First-principles data

crystal	space group	case	theory	remark	net spin moment [μB per atom]	lab value
Hf$_5$FeS$_6$	P$\bar{3}$1m	-	DFT-r2SCAN	not the ground state	0.35	-
RuMnTe4	P2/m	-	r2SCAN+SOC	-	0.51	-
V$_2$Co$_3$Al	P4/mmm	-	WC	-	0.66	-
B2 TiCo	-	ε$_{biax}$ = +1% in the (110) plane	DFT-r2SCAN	-	0.43	-
Ni$_4$Au	C2/m	-	BEEF-vdW	-	0.50	-
FeNi$_3$S$_4$	P$\bar{4}$3m	-	DFT-r2SCAN	doubtful	0.02	-
KRuF6	P312	-	DD-RSH-CAM	-	0.38	-
zinc-blende manganese(II) oxide	-	-	MS1	-	2.50	-
Mn$_2$YBiO$_6$	R3	keeping the Mg$_2$YBiO$_6$ lattice	DFT (LDA)	-	0.80	-
1T-vanadium diselenide	-	-	DFT (LDA)	-	0.14	-
kagome iron germanide	-	ε$_{biax}$ = +3% in the (10$\bar{1}$0) plane	DFT (LDA)	-	0.92	unstrained FeGe (B20, P213): saturation moment per atom = 0.5 μB (bulk, field-saturated helimagnet)
Heusler NbCo2Al	Fm-3m	+4.5% shear strain between [001] and [110]	TM	-	0.50	unstrained NbCo2Al (Fm-3m): saturation moment per atom = 0.338 μB (at 4.2 or 5 K)
FeCuZn6	P4/mmm	-	TASK	not the ground state	0.29	-
CaRuO$_4$	I4$_1$/a	ε$_{biax}$ = +0.5% in the (001) plane	r2SCAN0	-	0.00	-
AgCuF$_6$	R$\bar{3}$	-	r2SCAN+D4	-	0.00	-
Fe$_6$AlGaGe$_4$	Immm	-	DFT (LDA)	-	0.72	-